Relaxed structures from a DFT study of interstitial O near the interface of HfO2/SiO2 on Si(001)

They can include metastable forms and reference structures, such as a clean host or a free molecule. Learned potentials proposed many of the starting structures, and made any amorphous part.

A periodic cell (H4Hf33O131Si122, charge -1, net moment 1 μB), relaxed in r2SCAN:
290
Lattice="10.8885 0 0 0 10.8885 0 1.0762 -0.3654 37.9438" pbc="T T T"
O 2.867 2.734 0.149
O 8.326 8.118 0.197
Si 9.475 9.269 0.243
Si 4.047 3.86 0.272
Si 1.604 1.736 0.41
Si 2.015 7.045 0.352
Si 4.115 9.387 0.393
Si 7.524 1.799 0.548
Si 7.21 6.972 0.481
Si 9.197 3.581 0.586
Si 0.256 8.148 1.519
Si 2.842 0.052 1.593
Si 5.691 2.785 1.633
Si 8.502 0.023 1.695
Si 3.042 5.468 1.704
Si 5.644 8.2 1.724
Si 0.113 2.77 1.842
Si 8.322 5.386 1.778
Si 4.287 1.38 2.953
Si 9.799 6.797 2.975
Si 1.544 9.532 2.975
Si 7.048 9.578 3.024
Si 6.941 4.106 3.14
Si 1.575 4.163 3.053
Si 4.355 6.809 3.109
Si 9.796 1.298 3.177
Si 8.418 8.169 4.345
Si 5.644 0.031 4.361
Si 2.944 2.741 4.353
Si 8.361 2.709 4.421
Si 0.228 5.495 4.42
Si 2.925 8.194 4.365
Si 5.659 5.471 4.512
Si 0.272 10.839 4.47
Si 4.299 9.547 5.74
Si 1.621 1.375 5.764
Si 6.993 1.367 5.761
Si 4.264 4.085 5.779
Si 9.746 4.095 5.752
Si 7.072 6.84 5.78
Si 1.581 6.851 5.761
Si 9.749 9.501 5.771
Si 2.965 0.022 7.136
Si 8.375 0 7.089
Si 0.227 2.731 7.107
Si 5.649 2.734 7.116
Si 2.922 5.476 7.11
Si 8.405 5.453 7.139
Si 0.218 8.164 7.141
Si 5.675 8.195 7.112
Si 4.326 1.385 8.501
Si 9.731 1.362 8.451
Si 1.571 4.121 8.466
Si 7.012 4.086 8.476
Si 4.307 6.814 8.467
Si 9.756 6.811 8.512
Si 1.585 9.533 8.476
Si 7.041 9.55 8.479
Si 5.707 0.028 9.841
Si 11.071 -0.018 9.805
Si 8.363 2.708 9.828
Si 2.964 2.792 9.81
Si 5.66 5.452 9.837
Si 2.965 8.184 9.833
Si 11.106 5.446 9.861
Si 8.38 8.18 9.852
Si 1.572 1.389 11.047
Si 4.323 4.114 11.245
Si 9.695 4.087 11.175
Si 1.594 6.824 11.191
Si 7.002 6.82 11.199
Si 4.37 9.54 11.174
Si 9.722 9.536 11.241
Si 7.04 1.359 11.26
Si 2.982 0.095 12.369
Si 11.075 2.663 12.415
Si 5.687 2.736 12.62
Si 2.97 5.523 12.582
Si 8.344 5.461 12.554
Si 5.697 8.186 12.61
Si 11.122 8.173 12.559
Si 8.346 -0.042 12.666
Si 1.546 4.045 13.697
Si 1.68 9.621 13.712
Si 4.297 1.322 13.896
Si 9.786 1.331 13.898
Si 9.747 6.804 13.91
Si 7.002 4.127 14.003
Si 4.255 6.933 14.019
Si 7.033 9.477 14.134
Si 0.568 0.203 15.124
Si 2.654 2.527 15.051
Si 10.937 5.163 15.06
Si 8.698 2.953 15.162
Si 3.315 8.818 15.179
Si 5.135 10.422 15.198
Si 5.824 5.764 15.294
Si 8.253 7.818 15.444
O 1.583 1.404 15.565
O 9.831 4.06 15.627
O 7.048 6.757 15.709
H 0.842 5.784 16.14
O 3.1 3.316 16.394
O 8.096 2.172 16.462
O 11.204 10.272 16.516
H 5.392 -0.037 16.602
O 5.075 5.443 16.701
O 2.569 8.764 16.658
O 8.914 8.013 16.931
Si 1.296 9.382 17.484
O 6.527 3.67 17.853
Si 7.841 2.731 17.974
Si 2.63 3.358 17.951
O 10.087 5.823 17.954
O 11.283 8.166 18.003
O 1.109 3.944 18.058
Si 5.325 4.714 18.124
Si 9.859 7.418 18.132
O 9.264 3.391 18.381
O 2.701 1.86 18.532
O 3.864 4.189 18.632
Si 10.524 4.404 18.639
O 1.867 10.266 18.708
O 7.368 1.574 18.965
O 5.914 5.697 19.262
Si 2.044 0.775 19.526
O 9.183 7.675 19.601
O 0.578 1.362 19.916
O 6.671 10.126 19.908
Si 7.528 0.585 20.23
O 10.651 4.52 20.221
O 9.135 0.341 20.341
O 11.436 6.976 20.516
Si 6.436 5.403 20.777
O 2.922 0.575 20.853
Si 10.362 1.088 21.046
O 7.836 4.646 20.971
Si 10.016 7.585 21.028
Hf 5.913 9.021 21.335
O 6.482 6.931 21.4
O 5.331 4.426 21.481
O 7.051 1.177 21.646
O 3.15 5.834 21.679
O 9.969 2.431 21.927
Hf 9.65 4.477 21.879
O 10.054 8.926 21.872
O 4.125 8.282 22
O 2.975 3.17 22.126
O 9.272 6.573 22.145
Si 3.897 4.477 22.18
O 1.505 7.87 22.178
O 10.967 0.294 22.32
Si 2.945 7.252 22.41
O 7.308 9.102 22.631
O 5.018 10.54 22.595
Hf 3.228 1.044 22.755
O 11.356 4.865 23.11
Hf 11.445 9.337 23.239
Hf 7.489 7.154 23.301
O 2.461 10.035 23.362
Hf 6.572 0.772 23.55
O 1.589 1.865 23.639
O 4.967 2.029 23.665
O 3.863 4.681 23.834
Hf 10.418 1.606 23.936
O 6.678 5.288 23.858
O 8.374 1.898 24.009
O 9.046 4.543 24.014
Hf 1.871 3.843 24.143
O 3.215 7.248 24.074
O 5.728 7.681 24.215
Hf 4.314 9.258 24.155
Hf 10.383 5.974 24.739
O 11.394 7.821 24.69
O 10.614 -0.218 24.763
O 8.716 7.413 24.845
O 6.105 10.149 24.927
Hf 7.514 3.61 24.959
Hf 5.07 5.934 25.007
O 3.671 0.386 25.106
O 11.048 3.066 25.26
O 1.336 5.468 25.494
O 6.6 1.632 25.598
Hf 4.568 2.208 25.743
O 2.738 3.032 25.891
O 5.613 4.036 25.866
Hf 2.095 7.321 25.999
O 3.629 8.8 26.057
O 6.661 6.313 26.433
O 3.737 6.044 26.514
O 8.584 9.758 26.523
O 9.77 5.991 26.645
Hf 6.792 -0.231 26.758
Hf 8.278 7.574 26.838
Hf 10.486 10.447 26.809
O 1.432 0.796 26.893
O 7.978 3.743 26.889
O 1.22 9.134 26.898
Hf 2.998 10.5 26.928
O 9.913 1.48 27.036
Hf 0.944 2.739 27.134
O 4.706 0.854 27.387
O 6.48 8.827 27.599
Hf 6.508 4.9 27.891
O 1.906 6.903 28.088
O 9.938 7.935 28.083
O 7.273 1.106 28.23
O 10.389 3.91 28.221
O 2.243 3.79 28.327
Hf 8.861 2.506 28.368
O 4.912 3.617 28.391
Hf 3.353 5.491 28.473
O 8.02 6.134 28.603
Hf 9.954 5.848 28.769
O 5.196 6.368 28.885
O 2.747 9.717 28.889
O 10.582 10.345 28.895
Hf 11.698 8.519 28.985
Hf 5.592 1.854 29.201
O 0.915 1.873 29.387
O 7.282 3.458 29.415
Hf 5.743 8.312 29.399
O 5.391 10.475 29.705
O 3.716 1.503 29.914
O 11.069 6.934 30.147
Hf 2.353 2.972 30.203
O 9.261 1.887 30.285
O 2.901 5.109 30.385
O 7.361 8.194 30.384
Hf 3.583 10.359 30.534
Hf 10.88 0.503 30.592
O 9.528 4.656 30.766
O 4.379 8.46 30.909
O 0.903 9.368 30.899
O 5.84 2.498 31.248
Hf 7.916 3.237 31.387
O 1.939 0.85 31.631
O 1.053 3.691 31.669
Si 7.699 8.408 31.945
Si 10.571 4.498 31.977
O 3.494 3.379 32.087
O 7.071 4.928 32.085
Hf 11.153 7.862 32.129
O 9.159 7.851 32.22
O 9.873 0.107 32.301
O 2.38 7.212 32.274
O 7.452 9.957 32.317
Hf 2.503 5.184 32.448
Si 4.823 2.596 32.519
O 11.222 5.81 32.645
O 7.794 1.715 32.652
O 3.21 9.836 32.73
O 6.494 7.594 32.775
Si 8.396 0.252 32.926
O 4.253 1.122 32.922
Si 2.742 0.472 33.01
O 4.72 5.941 32.953
Hf 4.049 7.95 32.955
O 9.764 3.582 33.087
Si 6.369 5.938 33.093
O 5.436 3.316 33.854
O 11.197 8.715 33.933
O 1.92 0.774 34.336
O 2.43 5.191 34.423
O 7.18 5.832 34.513
O 8.245 0.061 34.554
Si 9.977 3.435 34.737
O 3.411 7.615 34.828
O 11.501 2.882 35.093
O 8.786 2.507 35.282
O 9.63 4.907 35.301
O 9.255 7.462 35.252
Si 1.951 1.958 35.448
O 3.48 2.543 35.352
Si 5.106 2.8 35.374
Si 2.437 6.447 35.432
Si 10.756 8.131 35.354
O 6.19 1.574 35.542
Si 8.479 6.057 35.469
Si 7.801 1.24 35.559
O 11.82 6.977 35.747
O 5.437 3.813 36.617
O 10.804 9.224 36.596
O 1.86 1.268 36.918
O 2.868 5.877 36.903
O 7.856 5.997 36.974
O 8.148 0.769 37.062
H 5.84 9.592 37.127
H 10.772 3.649 37.211
O 4.109 7.885 37.87

A periodic cell (H4Hf33O131Si122, charge -2), relaxed in r2SCAN:
290
Lattice="10.8885 0 0 0 10.8885 0 1.0762 -0.3654 37.9438" pbc="T T T"
O 2.881 2.712 0.168
O 8.34 8.1 0.209
Si 9.486 9.253 0.24
Si 4.057 3.843 0.28
Si 2.026 7.031 0.342
Si 1.614 1.717 0.417
Si 4.13 9.373 0.41
Si 7.534 1.782 0.544
Si 7.221 6.956 0.485
Si 9.209 3.564 0.594
Si 0.27 8.132 1.521
Si 2.853 0.035 1.608
Si 5.704 2.767 1.642
Si 8.512 0.007 1.697
Si 3.049 5.453 1.705
Si 5.659 8.181 1.738
Si 8.332 5.368 1.787
Si 0.124 2.751 1.853
Si 4.302 1.362 2.967
Si 9.814 6.78 2.982
Si 1.556 9.51 2.988
Si 7.064 9.561 3.035
Si 1.588 4.146 3.062
Si 4.365 6.789 3.119
Si 9.806 1.278 3.187
Si 6.955 4.086 3.152
Si 5.66 0.011 4.377
Si 2.958 2.724 4.367
Si 8.376 2.689 4.438
Si 0.242 5.476 4.432
Si 2.939 8.173 4.382
Si 8.434 8.151 4.357
Si 5.671 5.452 4.525
Si 0.284 10.819 4.483
Si 7.01 1.345 5.781
Si 1.636 1.355 5.779
Si 4.279 4.065 5.796
Si 9.764 4.075 5.77
Si 1.596 6.827 5.779
Si 7.088 6.82 5.795
Si 4.316 9.526 5.758
Si 9.764 9.48 5.789
Si 8.392 -0.024 7.114
Si 0.246 2.711 7.129
Si 5.665 2.714 7.135
Si 2.939 5.454 7.134
Si 5.694 8.173 7.134
Si 2.981 0.003 7.154
Si 8.422 5.433 7.157
Si 0.233 8.141 7.16
Si 9.748 1.341 8.475
Si 4.345 1.363 8.523
Si 1.593 4.095 8.495
Si 7.029 4.066 8.495
Si 4.328 6.79 8.491
Si 9.774 6.787 8.537
Si 1.601 9.51 8.493
Si 7.059 9.524 8.509
Si 11.09 -0.042 9.829
Si 8.377 2.688 9.85
Si 2.99 2.767 9.844
Si 5.723 0.007 9.87
Si 5.681 5.427 9.866
Si 11.127 5.422 9.889
Si 8.398 8.149 9.887
Si 2.983 8.164 9.853
Si 1.598 1.355 11.076
Si 9.708 4.063 11.2
Si 1.623 6.801 11.217
Si 7.02 6.787 11.242
Si 4.383 9.518 11.202
Si 7.056 1.342 11.29
Si 4.355 4.087 11.286
Si 9.743 9.51 11.269
Si 3 0.065 12.417
Si 11.091 2.631 12.427
Si 8.362 5.42 12.602
Si 3.005 5.506 12.614
Si 11.152 8.149 12.585
Si 5.705 8.164 12.638
Si 8.359 -0.064 12.69
Si 5.716 2.711 12.678
Si 1.561 4.022 13.693
Si 1.714 9.576 13.763
Si 4.316 1.292 13.949
Si 9.821 1.29 13.916
Si 9.769 6.789 13.93
Si 7.042 4.082 14.085
Si 4.288 6.91 14.072
Si 7.03 9.464 14.155
Si 2.65 2.508 15.067
Si 10.975 5.152 15.071
Si 0.586 0.154 15.168
Si 8.773 2.897 15.222
Si 3.327 8.77 15.264
Si 5.142 10.39 15.27
Si 5.876 5.757 15.351
Si 8.282 7.837 15.452
O 1.59 1.374 15.574
O 9.893 4.034 15.647
O 7.125 6.732 15.73
H 0.905 5.776 16.129
O 3.041 3.338 16.395
O 8.299 2.068 16.544
O 11.226 10.247 16.57
H 5.439 -0.056 16.659
O 5.112 5.466 16.744
O 2.521 8.694 16.702
O 8.978 8.128 16.898
O 6.433 3.464 17.507
Si 1.316 9.382 17.574
O 10.076 5.93 17.889
Si 7.824 2.734 17.969
Si 2.583 3.392 17.96
O 1.059 3.995 18.058
Si 5.357 4.567 18.071
Si 9.826 7.508 18.16
O 11.267 8.238 18.207
O 9.162 3.566 18.417
O 2.637 1.906 18.556
O 3.858 4.183 18.603
Si 10.479 4.522 18.615
O 1.938 10.302 18.734
O 5.287 7.851 19.039
O 7.357 1.724 19.099
O 6.191 5.158 19.294
Si 2.015 0.813 19.568
O 9.039 7.719 19.56
O 11.387 1.331 19.87
O 6.588 10.27 20.024
O 10.676 4.779 20.178
Si 7.443 0.674 20.348
O 9.056 0.396 20.457
Hf 5.817 8.491 20.614
O 2.826 0.684 20.935
Si 6.397 5.003 20.879
Si 10.345 1.107 21.07
Si 9.151 8.017 21.165
O 7.84 4.404 21.252
O 5.218 4.052 21.485
O 6.296 6.499 21.482
O 10.302 9.003 21.548
O 3.32 5.857 21.638
O 7.04 1.353 21.75
O 7.729 8.464 21.825
O 10.057 2.492 21.938
Hf 9.74 4.533 21.858
O 9.344 6.616 22.047
O 1.61 7.842 22.048
O 4.229 8.372 21.988
O 2.78 3.24 22.232
Si 3.854 4.437 22.231
O 10.983 0.331 22.341
Si 3.054 7.291 22.336
O 4.923 -0.096 22.721
Hf 3.197 1.101 22.854
Hf 0.664 9.293 23.075
O 11.308 4.901 23.17
Hf 7.517 6.768 23.219
O 2.495 10.059 23.409
Hf 6.407 1.004 23.577
O 1.544 1.874 23.808
O 4.868 2.273 23.797
O 6.46 5.113 23.803
O 3.779 4.738 23.869
O 8.859 4.912 23.949
Hf 10.407 1.61 23.961
O 3.305 7.275 24.019
Hf 4.475 9.273 23.994
O 8.378 2.087 24.062
O 5.876 7.672 24.082
Hf 1.838 3.871 24.201
O 11.432 7.875 24.593
O 10.577 -0.228 24.736
Hf 10.391 6.084 24.725
O 8.691 7.491 24.767
O 6.248 10.187 24.802
Hf 7.494 3.701 24.965
Hf 5.03 6.015 24.966
O 3.682 0.551 25.171
O 10.952 3.169 25.29
O 1.337 5.563 25.504
O 6.548 1.704 25.656
O 5.6 4.146 25.908
Hf 2.133 7.405 25.919
O 3.682 8.861 25.933
Hf 4.547 2.329 25.95
O 2.679 3.116 25.964
O 6.665 6.334 26.366
O 3.731 6.111 26.508
O 8.566 9.785 26.535
O 9.731 6.04 26.612
Hf 6.76 -0.206 26.702
Hf 8.253 7.621 26.746
O 1.221 9.155 26.843
Hf 3 10.517 26.845
Hf 10.478 10.471 26.753
O 1.416 0.827 26.891
O 7.967 3.781 26.904
O 9.898 1.501 27.028
Hf 0.901 2.767 27.133
O 4.742 0.746 27.433
O 6.427 8.847 27.562
Hf 6.448 4.892 27.836
O 1.882 6.968 28.055
O 9.914 7.964 28.051
O 7.3 1.066 28.23
O 4.935 3.384 28.184
O 10.352 3.944 28.227
Hf 8.827 2.522 28.348
O 2.21 3.843 28.35
Hf 3.252 5.572 28.443
O 7.963 6.147 28.57
Hf 9.89 5.889 28.729
O 2.74 9.711 28.842
O 5.154 6.329 28.854
Hf 11.667 8.554 28.949
O 10.579 10.372 28.877
Hf 5.611 1.757 29.213
O 0.91 1.9 29.391
O 7.23 3.45 29.411
Hf 5.727 8.295 29.361
O 5.384 10.45 29.752
O 3.703 1.484 29.919
O 11.036 6.962 30.121
Hf 2.366 2.98 30.192
O 9.247 1.908 30.275
O 2.952 5.122 30.385
O 7.333 8.195 30.372
Hf 3.537 10.337 30.5
Hf 10.865 0.526 30.566
O 9.491 4.669 30.779
O 4.347 8.424 30.873
O 0.919 9.383 30.878
O 5.818 2.497 31.256
Hf 7.892 3.248 31.361
O 1.925 0.859 31.638
O 1.047 3.724 31.634
Si 7.682 8.423 31.926
Si 10.556 4.51 31.965
O 3.474 3.378 32.102
O 7.062 4.934 32.093
Hf 11.141 7.875 32.094
O 9.146 7.877 32.205
O 9.864 0.106 32.281
O 2.363 7.22 32.265
O 7.435 9.973 32.302
Hf 2.488 5.193 32.424
Si 4.809 2.601 32.527
O 7.796 1.731 32.648
O 11.206 5.827 32.631
O 3.214 9.84 32.712
O 6.487 7.606 32.772
Si 8.39 0.263 32.907
Hf 4.044 7.954 32.92
Si 2.739 0.475 33.003
O 4.244 1.135 32.96
O 4.718 5.949 32.954
O 9.794 3.579 33.096
Si 6.364 5.95 33.093
O 5.428 3.325 33.862
O 11.191 8.71 33.92
O 1.925 0.763 34.342
O 2.428 5.194 34.408
O 8.246 0.065 34.54
O 7.179 5.845 34.516
Si 9.992 3.434 34.737
O 3.414 7.622 34.812
O 11.511 2.875 35.115
O 8.801 2.505 35.288
O 9.633 4.902 35.309
O 9.26 7.458 35.259
Si 10.762 8.126 35.341
O 3.484 2.538 35.376
Si 5.109 2.798 35.376
Si 2.446 6.452 35.411
O 6.2 1.577 35.545
Si 1.958 1.944 35.454
Si 8.482 6.053 35.467
Si 7.811 1.24 35.55
O 11.829 6.979 35.745
O 5.442 3.803 36.63
O 10.808 9.213 36.596
O 1.87 1.25 36.927
O 2.882 5.879 36.886
O 7.862 5.989 36.978
O 8.158 0.762 37.056
H 5.86 9.584 37.149
H 10.787 3.639 37.223
O 4.127 7.872 37.88

A periodic cell (H4Hf33O131Si122), relaxed in r2SCAN:
290
Lattice="10.8885 0 0 0 10.8885 0 1.0762 -0.3654 37.9438" pbc="T T T"
O 2.866 2.735 0.22
Si 9.477 9.262 0.221
Si 4.047 3.858 0.257
Si 2.015 7.028 0.321
O 8.33 8.115 0.262
Si 1.6 1.73 0.402
Si 4.123 9.381 0.376
Si 7.529 1.791 0.514
Si 7.211 6.961 0.467
Si 9.207 3.577 0.567
Si 0.262 8.136 1.525
Si 2.848 0.043 1.595
Si 5.698 2.775 1.637
Si 8.5 0.02 1.696
Si 3.038 5.46 1.713
Si 5.645 8.193 1.728
Si 8.327 5.37 1.78
Si 0.105 2.76 1.853
Si 4.291 1.369 2.943
Si 1.576 4.15 3.046
Si 9.802 6.784 2.963
Si 1.546 9.521 2.968
Si 7.052 9.568 3.015
Si 6.943 4.095 3.136
Si 4.352 6.803 3.103
Si 9.79 1.288 3.178
Si 8.419 8.154 4.349
Si 5.646 0.02 4.366
Si 2.945 2.724 4.36
Si 8.358 2.699 4.434
Si 0.223 5.478 4.425
Si 2.922 8.184 4.375
Si 5.654 5.457 4.514
Si 0.27 10.823 4.473
Si 4.3 9.536 5.737
Si 1.618 1.358 5.762
Si 6.991 1.351 5.763
Si 4.265 4.068 5.777
Si 9.745 4.081 5.754
Si 1.579 6.833 5.757
Si 7.069 6.823 5.775
Si 9.75 9.483 5.769
Si 2.963 0.004 7.146
Si 8.374 -0.02 7.097
Si 0.224 2.712 7.115
Si 5.647 2.717 7.129
Si 8.4 5.435 7.15
Si 2.917 5.454 7.118
Si 5.673 8.177 7.118
Si 0.216 8.144 7.151
Si 9.728 1.342 8.451
Si 4.322 1.366 8.504
Si 1.566 4.099 8.469
Si 7.012 4.066 8.482
Si 4.306 6.791 8.46
Si 9.752 6.791 8.514
Si 1.584 9.512 8.479
Si 7.037 9.53 8.478
Si 11.065 -0.038 9.819
Si 8.363 2.683 9.846
Si 2.954 2.766 9.824
Si 5.652 5.43 9.849
Si 2.965 8.156 9.842
Si 5.704 0.008 9.855
Si 11.102 5.423 9.875
Si 8.375 8.159 9.862
Si 1.566 1.361 11.06
Si 4.313 4.086 11.248
Si 9.695 4.061 11.186
Si 1.595 6.799 11.194
Si 6.993 6.802 11.196
Si 4.373 9.506 11.171
Si 9.715 9.514 11.244
Si 7.04 1.333 11.272
Si 2.972 0.051 12.388
Si 11.077 2.636 12.456
Si 5.674 2.708 12.633
Si 8.327 5.434 12.566
Si 2.964 5.493 12.601
Si 11.118 8.147 12.566
Si 5.705 8.169 12.633
Si 8.342 -0.074 12.694
Si 1.551 4.019 13.729
Si 1.674 9.58 13.725
Si 4.301 1.266 13.891
Si 9.79 1.29 13.917
Si 9.744 6.771 13.888
Si 6.972 4.113 13.999
Si 4.249 6.919 14.01
Si 7.038 9.445 14.167
Si 2.674 2.481 15.074
Si 10.925 5.145 15.083
Si 0.569 0.153 15.189
Si 8.655 2.914 15.171
Si 3.297 8.771 15.224
Si 5.133 10.391 15.242
Si 5.811 5.765 15.342
O 9.794 4.037 15.549
Si 8.301 7.776 15.488
O 1.589 1.364 15.562
O 7.077 6.725 15.677
H 0.79 5.82 16.151
O 7.966 2.119 16.399
O 3.215 3.245 16.373
O 11.219 10.186 16.541
H 5.398 -0.041 16.632
O 5.025 5.545 16.726
O 2.527 8.646 16.662
O 9.004 7.943 16.926
Si 1.308 9.317 17.561
O 6.471 3.727 17.722
O 1.11 3.92 17.796
Si 7.756 2.754 17.922
Si 2.639 3.349 17.919
O 10.114 5.776 17.995
O 9.207 3.405 18.137
Si 5.301 4.767 18.146
Si 9.865 7.359 18.237
O 11.297 8.136 18.152
O 2.699 1.868 18.517
Si 10.541 4.281 18.544
O 3.83 4.233 18.605
O 1.98 10.257 18.662
O 7.255 1.668 18.962
O 5.933 5.722 19.264
Si 2.085 0.761 19.536
O 9.072 7.734 19.593
O 0.598 1.258 19.884
O 6.678 10.2 19.905
O 10.776 3.919 20.048
Si 7.491 0.684 20.243
O 9.103 0.527 20.298
O 10.825 6.272 20.669
O 2.989 0.576 20.829
O 7.991 4.797 20.842
Si 6.544 5.477 20.78
Si 10.366 1.188 21.04
Si 9.87 7.485 21.059
O 6.53 7.011 21.4
Hf 5.937 9.094 21.355
O 5.453 4.49 21.504
O 7.004 1.253 21.655
Hf 9.923 4.69 21.674
O 3.233 5.861 21.654
O 10.149 8.912 21.677
O 10.048 2.523 21.961
O 3.103 3.178 22.038
O 4.176 8.312 22.024
O 1.571 7.924 22.055
Si 3.985 4.505 22.16
O 10.91 0.315 22.295
O 9.156 6.672 22.361
Si 2.966 7.281 22.381
O 5.022 10.587 22.601
Hf 3.27 1.103 22.739
O 7.307 9.208 22.682
O 11.421 4.93 23.111
Hf 11.483 9.332 23.119
O 2.465 10.099 23.326
Hf 7.439 7.236 23.383
Hf 6.599 0.777 23.573
O 1.618 1.94 23.577
O 5.003 2.057 23.696
O 3.893 4.692 23.818
Hf 10.429 1.662 23.893
O 6.698 5.342 23.884
O 8.378 1.902 24.005
O 9.098 4.541 24.042
O 3.188 7.262 24.056
Hf 4.284 9.298 24.146
Hf 1.896 3.892 24.162
O 5.674 7.723 24.275
O 11.393 7.857 24.611
O 10.642 -0.179 24.728
Hf 10.338 6.02 24.714
Hf 7.554 3.646 24.917
O 8.685 7.478 24.91
O 6.072 10.171 24.95
Hf 5.057 5.951 25.023
O 3.656 0.424 25.108
O 11.089 3.079 25.255
O 1.298 5.498 25.502
O 6.621 1.638 25.624
Hf 4.592 2.234 25.753
O 2.76 3.068 25.902
O 5.628 4.064 25.878
Hf 2.059 7.351 25.955
O 3.593 8.824 26.042
O 3.704 6.064 26.506
O 6.636 6.346 26.46
O 8.58 9.789 26.539
O 9.768 6.032 26.649
Hf 10.486 10.489 26.739
Hf 6.786 -0.207 26.764
O 1.434 0.826 26.909
O 7.977 3.76 26.884
Hf 8.253 7.608 26.878
O 1.186 9.149 26.882
Hf 2.995 10.527 26.912
O 9.915 1.515 27.026
Hf 0.943 2.767 27.117
O 4.707 0.858 27.398
O 6.477 8.844 27.62
Hf 6.495 4.899 27.872
O 1.87 6.925 28.076
O 9.904 7.948 28.127
O 10.385 3.923 28.23
O 7.269 1.111 28.256
Hf 8.849 2.526 28.343
O 2.234 3.819 28.334
O 4.903 3.605 28.387
Hf 3.318 5.536 28.454
O 8.009 6.119 28.618
Hf 9.947 5.864 28.752
O 5.165 6.382 28.887
O 2.739 9.718 28.87
O 10.581 10.372 28.876
Hf 11.675 8.547 28.96
Hf 5.582 1.856 29.196
O 0.917 1.893 29.409
O 7.266 3.463 29.42
Hf 5.726 8.316 29.399
O 5.362 10.465 29.718
O 3.708 1.505 29.934
Hf 2.36 2.991 30.191
O 11.062 6.951 30.16
O 9.248 1.897 30.285
O 2.892 5.141 30.391
O 7.343 8.193 30.393
Hf 3.547 10.357 30.52
Hf 10.864 0.519 30.563
O 9.516 4.651 30.796
O 4.358 8.457 30.926
O 0.917 9.384 30.89
O 5.844 2.484 31.263
Hf 7.913 3.238 31.362
O 1.939 0.852 31.65
O 1.061 3.705 31.677
Si 7.691 8.424 31.944
Si 10.575 4.503 31.987
O 3.502 3.4 32.089
O 7.071 4.927 32.101
Hf 11.145 7.869 32.087
O 9.152 7.878 32.242
O 9.875 0.105 32.298
O 2.369 7.229 32.3
O 7.437 9.975 32.32
Hf 2.498 5.2 32.421
Si 4.821 2.606 32.516
O 7.809 1.739 32.688
O 11.215 5.822 32.657
O 6.495 7.606 32.792
O 3.224 9.848 32.763
Si 8.4 0.263 32.911
Hf 4.049 7.965 32.94
Si 2.743 0.482 33.016
O 4.243 1.155 32.986
O 4.719 5.952 32.965
O 9.796 3.581 33.121
Si 6.365 5.949 33.086
O 5.433 3.333 33.862
O 11.212 8.707 33.934
O 1.92 0.782 34.354
O 2.421 5.179 34.425
O 7.178 5.838 34.522
O 8.256 0.059 34.553
Si 9.989 3.439 34.748
O 3.422 7.616 34.856
O 11.507 2.893 35.153
O 8.812 2.506 35.335
O 9.631 4.902 35.344
O 9.264 7.46 35.292
Si 10.772 8.118 35.334
Si 1.955 1.964 35.448
O 3.488 2.545 35.414
Si 5.11 2.802 35.358
Si 2.442 6.444 35.406
Si 7.811 1.242 35.536
Si 8.481 6.054 35.455
O 6.2 1.588 35.565
O 11.835 6.983 35.792
O 5.438 3.811 36.629
O 10.801 9.219 36.599
O 1.858 1.265 36.934
O 2.873 5.854 36.898
O 7.851 5.997 36.979
O 8.135 0.75 37.059
H 5.847 9.585 37.112
H 10.82 3.678 37.223
O 4.114 7.875 37.898
